{"formula": "cubic SiC", "sg": "F-43m, No. 216", "case": "substitutional As on the Si site at the Si core of a Lomer dislocation, Burgers vector 1/2⟨110⟩, line along ⟨110⟩, glide plane (001), core structure: 5/7 ring, one defect per 12.3 Å of line", "xc": "DFT (r2SCAN)", "remark": "the crystal between the cell's cores is strongly sheared", "shortest interatomic distance from As in the bulk crystal (charge state +1) [angstrom]": 1.93, "Löwdin atomic charge on As in the bulk (q = +1) [e]": 1.17}
{"formula": "cubic Si", "sg": "Fd-3m, No. 227", "case": "positive (interstitial-type) Frank partial with an As interstitial, Burgers vector 1/3⟨111⟩, line along ⟨110⟩, fault plane (111), core structure: 5/7 ring, with every atom fourfold, one defect per 15.4 Å of line", "xc": "DFT (r2SCAN)", "shortest interatomic distance from As in the bulk crystal (charge state 0) [angstrom]": 2.26, "Löwdin atomic charge on As in the bulk (q = 0) [e]": -0.04, "Hirshfeld magnetic moment of As in the bulk in charge state 0 [μB]": 0.35, "relaxation volume Ω_rel in the bulk for charge state 0 [Å3]": 19.9}
{"formula": "cubic InP (indium phosphide)", "sg": "F-43m, No. 216", "case": "As_P substitutional defect at a 30° Shockley partial with P core, Burgers vector 1/6⟨112⟩, line along ⟨110⟩, glide plane (111), core structure: glide set, with its core atoms paired along the line, one defect per 16.7 Å of line", "xc": "DFT (r2SCAN)", "shortest interatomic distance from As in the bulk crystal (charge state 0) [angstrom]": 2.62, "Löwdin atomic charge on As in the bulk (q = 0) [e]": -0.26, "relaxation volume Ω_rel in the bulk for charge state 0 [Å3]": 5.1}